Calculated properties

β-Si3N4(0001) with 6.0 NH2 and 6.0 NH per nm², etch step (*N)2(*NH)Si(CF3) + HF(g) + H2O(g) → (*N)2SiF(CF3) + *NH2 + H2O(g) (HF breaking the Si-N back bond (to *NH), with H2O as the proton's relay), 1.50 nm² cell; r²SCAN+rVV10; zero-point correction to the barrier measured from the separated reactants 0.19 eV
zinc-blende-type GaN alloyed with Zn and Ge at cation fractions of 8.33% and 8.33%, respectively, zero external stress, random alloy modelled by one Ga40Zn4Ge4N48 SQS; DFT (PBEsol) (remark: the same calculation in HSE06 missed its lab check); calculated band gap (counting any defect levels) 1.09 eV
InGaZnO4 (R3m) with S on 1.56% of the O sites (7.7×10²⁰ cm⁻³), crystal with Ga and Zn in separate layers, periodic array of neutral dopants, site beside 1 Ga and 3 Zn, at the undoped r2SCAN lattice, site symmetry 3m, no spin-orbit coupling; r2SCAN meta-GGA (remark: not checked against measurements; another form is close in energy, and other methods may prefer it); S p level centre in the valence band, measured from the valence-band maximum -0.25 eV; bottom of the S p level in the valence band (above the valence band edge) -0.33 eV; top of the S p-like level in the VB relative to the VBM -0.10 eV; filling of the valence-band S p level 100 %; share on S of the S p level in the valence band 26 %
Ti2AlC [P63/mmc, No. 194], Ni_{i} migration; RPBE on r²SCAN geometries (remark: not checked against measurements); migration energy in the (001) plane 0.63 eV; Em (3D), upper bound 5.64 eV; transition-state solution energy of Ni, highest saddle, vs. elemental bulk Ni 0.63 eV
Ir(111) with no preadsorbed species, band of the Ir-H stretch of IrH bonded to 9 Ir and Si (one mode per cell) at the reacting site before the step SiH3* → SiH2* + H* (earlier: SiH4 dissociates at its bond to H), simulation cell of 1.0 nm²; r²SCAN+rVV10 (remark: one H had left the Si atom beforehand, which the equation doesn't show); mean bond distance of the stretching bonds 1.609 Å; Cartesian interatomic force constant along the bond 14.2 eV/Å²
interstitial C near the SiO2/4H-SiC interfaces on both polar faces (model 3), 4.9 Å into the amorphous SiO2 from interface 1, the Si face, (0001), of 4H-SiC against SiO2, bonded to 1 O + 1 Si at charge +2, bonded to 1 O + 2 Si at charge -1, Fermi level at the VBM of 4H-SiC, against graphite; r2SCAN meta-GGA (remark: one site in one model; includes a wider rearrangement of the stack; not checked against measurements); ΔEf, charge state 0 4.78 eV; ΔEf, charge state -1 6.95 eV
clean (10-10) surface of AlN, surface Al atom (bonded to 4 N; 0.1 Å above the adsorbate-free surface's top heavy atom) beside reacted F2 (split into 2 × F (on Al)), surface concentration Γ = 1.08 nm⁻²; r²SCAN on r²SCAN+rVV10 geometries (remark: other products may be lower); ground-state Bader charge of Al 2.38 e; q_Bader(Al) with the core hole (hole charge included) 2.63 e
amorphous Ga-Zn oxide (Ga:Zn = 5:1), Zn atom (bonded to 5 O at 1.91 to 2.23 Å), defect-free, quenched sample 7; r2SCAN meta-GGA (remark: such values missed their lab check; a learned potential made the glass); ⁶⁷Zn C_Q 35.8 MHz; quadrupole asymmetry parameter η 0.59
a-InZnO (In:Zn = 1:2), In atom (bonded to 6 O at 2.06 to 2.46 Å), defect-free, melt-quenched sample 7; r2SCAN meta-GGA (remark: such values missed their lab check, which had only other elements; a learned potential made the glass); quadrupole coupling constant C_Q of ¹¹⁵In -269 MHz; quadrupole asymmetry parameter η 0.02
cubic Y2O3 [Ia-3], Fe on Y's site, on the Y site with 6 O neighbours at a mean 2.28 Å, net spin 4 μB at charge +1 and 5 μB at charge 0; DD-r²SCAN (remark: such values missed their lab check); vertical photoluminescence energy for electron capture at charge +1 4.29 eV; E_opt (vertical), electron photoionization to the conduction band from charge 0 6.58 eV
a-MgAl2O4, reaction Mg-O + HF → Mg-F + H-O of one molecule with one Mg-O bond, for one 1.96 Å bond chosen for a low-energy transition state, attacked Mg bonded to 5 O, leaving O bonded to 2 Al and 1 Mg at 109° and 133° to that bond; r²SCAN on r²SCAN+rVV10 geometries (remark: barely checked against measurements; a learned potential made the glass; other bonds change too; probably about 0.2 eV too low, to judge by coupled cluster on molecules; the search is unsure in glasses with a metal; the attacked bond doesn't fully break); transition-state energy relative to the gas-phase molecule and pristine glass -0.17 eV
breaking of the Si-Si bond in the anionic cluster Si(OH)3-SiH2BH3⁻ by OH⁻ in water (B-doped silicon modelled as a cluster), 3 additional explicit H₂O, etchant at 1 mol L⁻¹, alternative pathway (associative) rather than the lowest found; LC-ωPBE-D3(BJ)/SMD//B3LYP-D4 (remark: this method missed its lab check; continuum solvation is poor at so high a charge); effective activation Gibbs energy at 25 °C (maximum rise above the lowest preceding minimum, reactants included) 102.4 kJ/mol